Compound & Symmetry & System & Functional & Remark & Result \\
\hline
zinc blende gallium(III) arsenide & F-43m & pair made of oxygen replacing arsenic and silicon replacing arsenic, charge -1, spin 1/2, about C1 symmetry, nucleus: Ga with 4 As at 2.44 to 2.46 Å, 4.03 Å from the atom with the most spin & HSE06 & this charge is never the stable one & net spin on the atom (in its Voronoi cell) 0.026 electrons; net s spin on the atom (in its PAW sphere) 0.009 electrons; net p spin on the atom (in its PAW sphere) 0.011 electrons; net d spin on the atom (in its PAW sphere) 0.003 electrons \\
wurtzite gallium(III) nitride & - & molybdenum replacing gallium, charge +1, spin 1, about C3v symmetry, nucleus: Ga with 4 N at 1.93 to 1.98 Å, 3.24 Å from the atom with the most spin, mean of 6 alike & DD-PBE0 on HSE06 geometries & the isotropic part lacks core polarization & isotropic ⁶⁹Ga hyperfine coupling a 43.0 MHz; axial ⁶⁹Ga hyperfine coupling b (A∥ = a + 2b) 2.51 MHz \\
surface obtained by adding 4.4 Br atoms per nm² to bare Al(110) & - & recoil ejection of Br from the surface, outermost Br atom with 1 Br-Al bond to the surface, recoil along the outward surface normal, 0.90 nm² cell, 0 K & r2SCAN & - & length of its Br-Al bond to the surface (before the kick) 2.31 Å; Bader charge of the kicked Br (before the kick) -0.77 e; mean Bader charge of the Al bonded to it (before the kick) 0.67 e \\
a free-standing (0001) film of 2 cation layers cut from wurtzite (P63mc) AlN & - & 2×2 cell, with 3 × (F⁻ added on the positive face and H⁺ added on the negative face) per 33 Å² cell & HSE06 on r2SCAN+rVV10 geometries & not checked against measurements; sensitive to the arrangement of H; the k-mesh can miss a band edge & electron affinity (from the bulk band edge, polarization's positive face) 2.50 eV; electron affinity (from the bulk band edge, polarization's negative face) -0.70 eV \\
monoclinic hafnia & P2_1/c & pair made of barium replacing hafnium and tantalum replacing hafnium, ground-state configuration in each charge state & HSE06 & not checked against measurements & transition level above valence band (-1/-2) 4.99 eV; pressure coefficient of the transition level's height above the valence band (-1/-2) 4 meV/GPa; pressure coefficient of the transition level's depth below the conduction band (-1/-2) -3 meV/GPa \\
InSb (F-43m) with Mg on 3.12% of the In sites (4.5×10²⁰ cm⁻³) & - & periodic array of neutral dopants, at the undoped r2SCAN+rVV10 lattice, no spin-orbit coupling & r2SCAN & not checked against measurements & Fermi level below the valence band edge (undoped host with as many holes in rigid bands) 0.200 eV; density of states at the Fermi level (undoped host with as many holes in rigid bands) 3.6e+21 per eV per cm³ \\
regular Zr-O bond near the interface of an orthorhombic Hf0.5Zr0.5O2(100) film on amorphous SiO2 & - & 0.6 Å into the orthorhombic Hf0.5Zr0.5O2 from interface 1, total charge 0, reaction: Zr-O + H2 → Zr-H + H-O & r2SCAN+rVV10 & one path at one site in one model; not checked against measurements & forward barrier 1.63 eV; reverse barrier 0.78 eV; reaction energy (final less initial state) 0.85 eV \\
MgZnO2 (Pmc21) with Ce on 3.12% of the Mg sites (6.6×10²⁰ cm⁻³) & - & ordered alloy, periodic array of neutral dopants, at the undoped r2SCAN lattice, no spin-orbit coupling & LAK on r2SCAN geometries & the same calculation in HSE06 missed its lab check & calculated change in the band gap on doping (between the host-like band edges) 0.004 eV \\
CH3CH2OH* dissociation into CH2CH2OH* + H* on the Mo(110) surface at an acac coverage of 2.3 nm⁻² & - & 1.75 nm² cell, acac: acetylacetonate & RPBE//rev-vdW-DF2 & the layer has a lower arrangement that the search missed; any barrier to entering the layer is left out & energy of the transition state relative to the gas-phase reactant 1.38 eV \\
β-Si3N4(0001) terminated by 6.0 NH2 and 6.0 NH per nm², dosed with 2.7 HCl per nm² & - & one impact of a neutral 25 eV Ar atom, incident along the normal, on a line that passes 1.67 Å from Cl 1.9 Å above the top and 1.51 Å from H 0.5 Å above the top, slab at 0 K, depths below the host's highest atom, negative above it & r2SCAN molecular dynamics & one trajectory, not a mean & gain in potential energy (at 201.1 fs) 6.87 eV; gain in potential energy (at 241.1 fs) 7.10 eV; gain in potential energy (at 362 fs) 5.23 eV \\
BAs:S (F-43m, [S] = 1.1×10²¹ cm⁻³, 3.12% of the As sublattice) & - & non-SOC calculation, ordered array of neutral impurities, host at its undoped r2SCAN lattice constants & HSE06 on r2SCAN geometries & not checked against measurements & Fermi level above the conduction band edge (undoped host with as many electrons in jellium) 0.308 eV \\
a-InGaZnO (In:Ga:Zn = 2:1:3) & - & O atom (neighbours In at 2.08 Å (which has 5 O), In at 2.09 Å (4 O), In at 2.18 Å (6 O); 2.61 Å from the defect) at an O vacancy (charge 0; the missing O was bonded to 3 In and 1 Zn; nearest metals In at 1.7 Å, Zn at 1.9 Å, In at 2.5 Å, In at 2.6 Å and In at 3.2 Å), 1 eV broadening applied, energy calibrant: measured ZnO peak & r2SCAN with half a core hole & not checked against measurements; a learned potential made the glass; includes a lasting rearrangement of the glass & peak cross-section of the O K-edge absorption (1st of 3 peaks) 0.85 Mb; peak cross-section of the O K-edge absorption (2nd of 3 peaks) 0.72 Mb; peak cross-section of the O K-edge absorption (3rd of 3 peaks) 0.75 Mb \\
amorphous Ga-Zn mixed oxide with a molar Ga-to-Zn ratio of 1:1 & - & O atom (bonded to 2 Ga and 1 Zn; 3.28 Å from the defect) (the higher in coupling of 2 such) at an O vacancy (charge +2; the missing O was bonded to 2 Ga and 1 Zn; nearest metals Ga at 2.0 Å, Ga at 2.4 Å, Zn at 2.7 Å, Ga at 3.5 Å and Ga at 3.7 Å) & r2SCAN & such values missed their lab check; a learned potential made the glass & quadrupole coupling C_Q of ¹⁷O 5.15 MHz; field-gradient asymmetry η 0.65 \\
gaseous Fe(NO) & - & name: nitrosyliron & G0W0@ωB97X-D3(BJ)//ωB97X-D3(BJ) & not checked against measurements; a ground state's spin is unsure; spin-contaminated & binding energy of occupied level 1 (counted from the highest, with levels of like energy grouped) 7.4 eV; binding energy of occupied level 2 (counted from the highest, with levels of like energy grouped) 8.9 eV; binding energy of occupied level 3 (counted from the highest, with levels of like energy grouped) 9.1 eV; binding energy of occupied level 4 (counted from the highest, with levels of like energy grouped) 11.6 eV; binding energy of occupied level 5 (counted from the highest, with levels of like energy grouped) 12.2 eV; binding energy of occupied level 6 (counted from the highest, with levels of like energy grouped) 12.6 eV \\
h-boron nitride & - & pair made of carbon replacing boron and a missing boron atom, at the measured lattice, charge 0, spin 1, about Cs symmetry, nucleus: B with 3 N at 1.40 to 1.45 Å, 1.4 Å from the atom with the most spin & HSE06 & not fully relaxed; in a test radical the isotropic part was over 25% off the all-electron value & principal ¹¹B hyperfine value (smallest in size) 2.64 MHz; principal ¹¹B hyperfine value (middle in size) -6.27 MHz; principal ¹¹B hyperfine value (largest in size) -9.48 MHz; core-polarization part of the isotropic ¹¹B hyperfine coupling 0.32 MHz \\
O diffusion along the coincident-site Cu(111)/Si3N4(0001) heterointerface (β-Si3N4) & - & domain-matched at 9:1 surface unit cells, 0° twist, Si3N4 carrying strains of -0.3% and -0.3% & RPBE & the same calculation in r2SCAN missed its lab check; an idealized interface & activation energy including any defect formation (along [-101]) 2.62 eV; activation energy including any defect formation (along [1-21]) 2.62 eV; activation energy in the easiest direction minus the bulk's 2.16 eV; activation energy in the easiest direction minus the bulk's, plus the segregation energy -0.70 eV \\